We ran PET-MAD-S 1.6 (machine-learned potential) on Pb substituting for Li in NaLiAg2Cl4 [Pmm2] (1 in 4) and found that its substitution energy is 2.71 eV.
We ran PET-OMat-S+D3(BJ) (machine-learned potential) on Pb substituting for In in InGaAl2P4 [#6] (1-in-4 replacement) and found that its substitution energy is 1.33 eV.
We ran MACE-MPA-0+D3(BJ) (machine-learned potential) on S substituting for N (next to 1 Al and 5 Sc) in Sc3AlN4 [#139] (1-in-16 replacement) and found that its substitution energy is 1.30 eV.
We ran GGA-PBEsol on Mg substituting for La in Ba2LaSbO6 [R-3] (1 in 4) and found that its substitution energy is 4.35 eV.
We ran r2SCAN+rVV10 on Cl substituting for O in tetragonal GeO2 (1-in-16 replacement) (remark: doubtful: it includes the strain energy of another functional's geometry) and found that its substitution energy is 5.69 eV.
When Sc substituting for Ti in TiCoNiSi3 [#160] ((0001) biaxial strain ε_∥ = -1% (ordered-cell indexing), 1 of 4 sublattice sites) is calculated with PET-OMAD-S (machine-learned potential), the substitution energy is 0.52 eV.
We ran r²SCAN on F substituting for O in tetragonal YPO4 (1-in-24 replacement) and found that its substitution energy is 2.11 eV.
We ran r²SCAN on As substituting for Ge in cubic CoGe (1-in-16 replacement) (remark: doubtful: it includes the strain energy of another functional's geometry) and found that its substitution energy is 0.34 eV.
We ran GGA-PBE on In substituting for Sn in PbSnSSe [#160] (1-in-7 replacement) (remark: doubtful) and found that its substitution energy is 0.13 eV.
We ran r²SCAN on B substituting for C in Hf3CN2 [#12] (1-in-5 replacement) and found that its substitution energy is 0.78 eV.
When Ti substituting for Ta (site 2 of 2) in Ta4NbC5 [#12] (1-in-12 replacement) is calculated with MACE-MPA-0 (machine-learned potential), the substitution energy is -0.92 eV.
When As substituting for S in a sheet of Al4Te2SeS (1 in 4) is calculated with SevenNet-0 (machine-learned potential), the substitution energy is 0.96 eV.
When Cu substituting for Ag (next to 12 Ag) in Ag3Al4 [#139] (1-in-15 replacement) is calculated with GGA-PBEsol, the substitution energy is 0.38 eV.
We ran LDA on P substituting for Se (next to 3 Mo) in TaMoSe4 [#187] (1-in-16 replacement) (remark: doubtful: it includes the strain energy of another functional's geometry) and found that its substitution energy is 1.23 eV.
When Bi substituting for Ta in TaNbS3Se [#156] (1-in-4 replacement) is calculated with PET-OMat-S (machine-learned potential) (remark: doubtful: it includes the strain energy of another functional's geometry), the substitution energy is 4.42 eV.
We ran LDA on Bi substituting for Si (6-fold site) in spinel Si3N4 (1-in-12 replacement) (remark: doubtful: it includes the strain energy of another functional's geometry) and found that its substitution energy is 10.42 eV.